DFT results

When rhombohedral SmHIBr [R3m] is calculated with r2SCAN+rVV10, the energy separation between the two highest valence bands is 0.11 eV. When ZnGaAlS4 [I-4] is calculated with r²SCAN, the energy separation between the two highest valence bands is 0.00 eV. We ran r²SCAN on tetragonal Rb3Mg2H7 [I4/mmm] and found that its energy separation between the two highest valence bands is 0.16 eV. We ran r²SCAN on orthorhombic KSrPO4 (potassium strontium phosphate) [Pnma] and found that its energy separation between the two highest valence bands is 0.00 eV. When hexagonal Y(SH)3 [P63/m] is calculated with r²SCAN, the energy separation between the two highest valence bands is 0.70 eV. When trigonal Ca9O2F14 [P-3] is calculated with r²SCAN, the energy separation between the two highest valence bands is 0.00 eV. When orthorhombic NaBa3Sm3Si6O20 [Ama2] is calculated with r²SCAN, the energy separation between the two highest valence bands is 0.00 eV. We ran r²SCAN on orthorhombic CaPbO3 (calcium metaplumbate) [Pnma] and found that its energy separation between the two highest valence bands is 0.00 eV. We ran r²SCAN on Sr3N2 [R-3c] and found that its energy separation between the two highest valence bands is 0.00 eV. We ran r2SCAN+rVV10 on orthorhombic CsYZnSe3 [Cmcm] and found that its energy separation between the two highest valence bands is 0.08 eV. When monoclinic C6H6CdCl2N4 [P21/c] is calculated with r2SCAN+rVV10, the energy separation between the two highest valence bands is 0.00 eV. We ran r2SCAN+rVV10 on tetragonal ZnAl2Te4 (zinc aluminum telluride) [P-42m] and found that its energy separation between the two highest valence bands is 0.00 eV. When monoclinic Nb2Fe2BiSb [Pm] is calculated with r²SCAN, the energy separation between the two highest valence bands is 0.00 eV. We ran r²SCAN on monoclinic CdAl4O7 [C2/c] and found that its energy separation between the two highest valence bands is 0.30 eV. We ran r2SCAN+rVV10 on triclinic C12H18Cd3N12O2S4 [P-1] and found that its energy separation between the two highest valence bands is 0.01 eV. When trigonal HgSiPH [P3m1] is calculated with r2SCAN+rVV10, the energy separation between the two highest valence bands is 1.74 eV. When orthorhombic SrEr2S4 [Pnma] is calculated with r²SCAN, the energy separation between the two highest valence bands is 0.06 eV. When tetragonal Li2ZnSiTe4 [I-4] is calculated with r2SCAN+rVV10, the energy separation between the two highest valence bands is 0.12 eV. We ran r2SCAN+rVV10 on rhombohedral SrAgSeBr [R-3m] and found that its energy separation between the two highest valence bands is 0.00 eV. We ran r²SCAN on monazite-type strontium chromate and found that its energy separation between the two highest valence bands is 0.00 eV. We ran r²SCAN on triclinic BaSiO3 (barium metasilicate) [P-1] and found that its energy separation between the two highest valence bands is 0.05 eV. We ran r2SCAN+rVV10 on tetragonal SrPdTe [I41md] and found that its energy separation between the two highest valence bands is 1.09 eV. We ran r2SCAN+rVV10 on cubic N2O4 [Im-3] and found that its energy separation between the two highest valence bands is 0.00 eV. When tetragonal BiAl2Se4 [P4/nnc] is calculated with r2SCAN+rVV10, the energy separation between the two highest valence bands is 0.00 eV. We ran r²SCAN on monoclinic AgAs3O8 [C2/m] and found that its energy separation between the two highest valence bands is 0.61 eV. We ran r2SCAN+rVV10 on C26H28N4O10 [P-1] and found that its energy separation between the two highest valence bands is 0.02 eV. When orthorhombic Cd2GeP4 [Pnma] is calculated with r²SCAN, the energy separation between the two highest valence bands is 0.13 eV. We ran r²SCAN on triclinic AsP2O7 [P1] and found that its energy separation between the two highest valence bands is 0.90 eV. We ran r²SCAN on trigonal Cu2ScGaO4 [P-3m1] and found that its energy separation between the two highest valence bands is 0.00 eV. When trigonal Y3SeBr4Cl3 [P3m1] is calculated with r2SCAN+rVV10, the energy separation between the two highest valence bands is 0.05 eV. When trigonal GeSiCl [P-3m1] is calculated with r2SCAN+rVV10, the energy separation between the two highest valence bands is 0.00 eV. We ran r²SCAN on monoclinic LaP5 (lanthanum pentaphosphide) [P21/m] and found that its energy separation between the two highest valence bands is 0.31 eV.